Simulation summary

Within DFT (r2SCAN), the (131) surface of Sc6Se5S [C2/m] is found to have a workfunction of 2.9 eV.

barium squarate (BaC4O4) [I4/mcm] was studied in the Bethe-Salpeter equation for an X-ray absorption spectrum (on r2SCAN's bands), where its BSE absorption cross-section at the first C K-edge peak equals 5.80 Mb.

Within DFT (r2SCAN), PrMo2Si2C(112) [P4/mmm] is found to have a workfunction of 4.0 eV.

Within Boltzmann equation in r2SCAN+D4, with S's mass set to 79, AlSiS [R-3m] (temperature: 300, mass of: S, mass: 79.0) is found to have a share of κ_lat due to interband phonon tunnelling at 300 K (r2SCAN, Boltzmann equation, mass substitution on one element) of 0.23 %, a Γ_4ph/Γ_total of heat-carrying phonons at 300 K (r2SCAN, BTE, mass of one element changed) of 6.3 %, a mean free path Λ50 at which the normalized cumulative κ_lat reaches 0.5 (r²SCAN BTE, one element's mass modified, T = 300 K) of 89.2 nm, a BTE-calculated LTC along the a axis at 300 K using r2SCAN with one element assigned a different mass of 39.74 W/mK, a phonon thermal conductivity along the b axis at T = 300 K from r²SCAN Boltzmann transport calculations with the mass of one atomic species modified of 39.74 W/mK and a c-axis lattice thermal conductivity at 300 K from the Boltzmann transport equation in r2SCAN with the atomic mass of one element altered of 2.30 W/mK.